First-principles data

Calculations on CoSnSi (No. 216) (keeping the CoAlSi lattice) with LDA yield an electronic DOS in a window of about ±0.2 eV centered on the Fermi energy of 0.332 states/eV per atom, a mean carrier speed at the Fermi energy of 8.032 10⁵ m/s and a maximum site-projected spin moment of 0.000 Bohr magnetons.
Calculations on Zn2VO4 (No. 12) with PBEsol yield an electronic DOS in a window of about ±0.2 eV centered on the Fermi energy of 0.454 states/eV per atom, a near-E_F spin polarization of 100 %, a G_VRH of 36.47 GPa, a VRH-averaged elastic modulus E of 97.17 GPa, a maximum site-projected spin moment of 0.869 Bohr magnetons and a Poisson's ratio (Hill) of 0.332.
Calculations on Ni3In2Ge (No. 191) (-2.4% (11-20) biaxial strain, out-of-plane dimension fixed) with TM yield an electronic DOS in a window of about ±0.2 eV centered on the Fermi energy of 0.526 states/eV per atom.
Calculations on PtCu3 (Cmmm) (on the lattice of PtPd3) with r2SCAN yield an electronic DOS in a window of about ±0.2 eV centered on the Fermi energy of 0.408 states/eV per atom, a mean carrier speed at the Fermi energy of 6.365 10⁵ m/s, a polarization-averaged intraband plasma energy of 5.867 eV and a directionally averaged resistivity–mean free path product of 10.57 10⁻¹⁶ Ω m².
Calculations on BaSrSb (No. 129) with HSE06 yield an electronic DOS in a window of about ±0.2 eV centered on the Fermi energy of 1.371 states/eV per atom.
With LDA, we obtain for MgLaNi2Bi2 (No. 164) an electronic DOS in a window of about ±0.2 eV centered on the Fermi energy of 0.560 states/eV per atom.
Calculations on Ni5GeAl (No. 123) with TM yield an electronic DOS in a window of about ±0.2 eV centered on the Fermi energy of 0.902 states/eV per atom.
Calculations on YMnSi (No. 129) with vdW-DF-cx yield an electronic DOS in a window of about ±0.2 eV centered on the Fermi energy of 0.789 states/eV per atom, a near-E_F spin polarization of -39.11 % and a maximum site-projected spin moment of 2.129 Bohr magnetons.
With rev-vdW-DF2, we obtain for Z phase (TaCrN) (+1% biaxial strain parallel to (100)) an electronic DOS in a window of about ±0.2 eV centered on the Fermi energy of 0.356 states/eV per atom, an E_strain of 3.530 meV per atom and a mean in-plane stress σ_∥ (positive = tensile) of 5.314 GPa.
Calculations on Mn4PtNi (No. 65) with PBEsol+SOC (remark: doubtful: the run may have ended in a false, metastable or unconverged electronic or spin state) yield an electronic DOS in a window of about ±0.2 eV centered on the Fermi energy of 1.492 states/eV per atom, a maximum site-projected spin moment of 0.748 Bohr magnetons and a maximum absolute site-resolved orbital moment m_orb of 0.013 Bohr magnetons.
With r2SCAN, we obtain for AgCoPd2As2 (No. 115) an electronic DOS in a window of about ±0.2 eV centered on the Fermi energy of 0.434 states/eV per atom, a near-E_F spin polarization of 22.70 % and a maximum site-projected spin moment of 1.667 Bohr magnetons.
With SOGGA, we obtain for InSb (No. 141) an electronic DOS in a window of about ±0.2 eV centered on the Fermi energy of 0.503 states/eV per atom.
With LDA, we obtain for K2MnI5Br (No. 107) (keeping the Rb2MnI5Br lattice) an electronic DOS in a window of about ±0.2 eV centered on the Fermi energy of 0.328 states/eV per atom, a near-E_F spin polarization of 30.20 % and a maximum site-projected spin moment of 3.600 Bohr magnetons.
Calculations on LaPdSi (No. 187) (uniaxial strain ∥ [1-100]: +2.4%) with r2SCAN-L yield an electronic DOS in a window of about ±0.2 eV centered on the Fermi energy of 0.807 states/eV per atom, a mean carrier speed at the Fermi energy of 3.531 10⁵ m/s, an E_strain of 2.894 meV per atom and a uniaxial stress σ (positive in tension) of 1.838 GPa.
Calculations on La2AuAg3 (No. 25) (P = 2 GPa) with r2SCAN yield an electronic DOS in a window of about ±0.2 eV centered on the Fermi energy of 0.792 states/eV per atom.
With LDA, we obtain for HfTa2W3 (No. 164) an electronic DOS in a window of about ±0.2 eV centered on the Fermi energy of 0.999 states/eV per atom.
Calculations on Pd2PtAu (No. 123) with optB86b-vdW yield an electronic DOS in a window of about ±0.2 eV centered on the Fermi energy of 1.597 states/eV per atom and a mean carrier speed at the Fermi energy of 2.571 10⁵ m/s.
With PBEsol, we obtain for Na2MoBr6 (No. 148) an electronic DOS in a window of about ±0.2 eV centered on the Fermi energy of 0.601 states/eV per atom, a near-E_F spin polarization of 100 % and a maximum site-projected spin moment of 1.989 Bohr magnetons.
Calculations on Ni2Ag3 (No. 166) with PBEsol+SOC yield an electronic DOS in a window of about ±0.2 eV centered on the Fermi energy of 0.872 states/eV per atom and a maximum absolute site-resolved orbital moment m_orb of 0.045 Bohr magnetons.
With HISS, we obtain for TaW5 (No. 65) an electronic DOS in a window of about ±0.2 eV centered on the Fermi energy of 0.213 states/eV per atom, a G_VRH of 160.4 GPa, a VRH-averaged elastic modulus E of 413.3 GPa, a Poisson's ratio (Hill) of 0.288, a longitudinal wave speed c_L in a polycrystal of 5.324 km/s and an aggregate shear-wave velocity V_S of 2.905 km/s.
Calculations on Ca3Au2 (No. 164) with WC yield an electronic DOS in a window of about ±0.2 eV centered on the Fermi energy of 0.684 states/eV per atom.
Calculations on Hf2NiGa (No. 123) with HSE06 yield an electronic DOS in a window of about ±0.2 eV centered on the Fermi energy of 0.717 states/eV per atom and a mean carrier speed at the Fermi energy of 3.321 10⁵ m/s.
Calculations on Ni7Cu (Fm-3m) (on the lattice of Ni7Ag) with optB88-vdW yield an electronic DOS in a window of about ±0.2 eV centered on the Fermi energy of 1.522 states/eV per atom, a near-E_F spin polarization of -74.67 % and a maximum site-projected spin moment of 0.592 Bohr magnetons.
Calculations on Zn2Si (No. 225) (+2% biaxial strain parallel to (001)) with HSE12s yield an electronic DOS in a window of about ±0.2 eV centered on the Fermi energy of 0.169 states/eV per atom, a mean carrier speed at the Fermi energy of 9.995 10⁵ m/s, an E_strain of 4.785 meV per atom and a mean in-plane stress σ_∥ (positive = tensile) of 1.929 GPa.
With r2SCAN+rVV10, we obtain for MnRuNiAl (F-43m) an electronic DOS in a window of about ±0.2 eV centered on the Fermi energy of 0.404 states/eV per atom, a mean carrier speed at the Fermi energy of 1.876 10⁵ m/s, a near-E_F spin polarization of 78.73 % and a maximum site-projected spin moment of 3.461 Bohr magnetons.
With PBEsol, we obtain for AlW2C2 (Immm) an electronic DOS in a window of about ±0.2 eV centered on the Fermi energy of 0.319 states/eV per atom, a G_VRH of 127.8 GPa, a VRH-averaged elastic modulus E of 329.1 GPa, a Poisson's ratio (Hill) of 0.288, a longitudinal wave speed c_L in a polycrystal of 5.924 km/s and an aggregate shear-wave velocity V_S of 3.232 km/s.
Calculations on Ta4Mo (No. 166) with HSE03 yield an electronic DOS in a window of about ±0.2 eV centered on the Fermi energy of 0.904 states/eV per atom.
With LDA, we obtain for Ti2ZnPb (P4/mmm) (on the lattice of Ti2ZnGa) an electronic DOS in a window of about ±0.2 eV centered on the Fermi energy of 0.622 states/eV per atom and a mean carrier speed at the Fermi energy of 4.060 10⁵ m/s.
Calculations on Au2In2Sb (No. 164) (uniaxially strained by -4.5% along [11-20], zero transverse strain) with LDA yield an electronic DOS in a window of about ±0.2 eV centered on the Fermi energy of 0.370 states/eV per atom.
With HSE06, we obtain for HfZrS2Te2 (No. 164) an electronic DOS in a window of about ±0.2 eV centered on the Fermi energy of 0.237 states/eV per atom.
With r2SCAN, we obtain for VTaP2 (No. 164) (keeping the VWP2 lattice) an electronic DOS in a window of about ±0.2 eV centered on the Fermi energy of 0.470 states/eV per atom, a polarization-averaged intraband plasma energy of 3.454 eV, an intraband plasma energy for polarisation parallel to the basal plane of 3.545 eV, a directionally averaged resistivity–mean free path product of 15.72 10⁻¹⁶ Ω m², a ρλ perpendicular to the c-axis of 14.86 10⁻¹⁶ Ω m² and a product of resistivity and electron mean free path along the c direction of 17.77 10⁻¹⁶ Ω m².
With LDA (VWN), we obtain for Zr2CN (No. 58) an electronic DOS in a window of about ±0.2 eV centered on the Fermi energy of 0.373 states/eV per atom.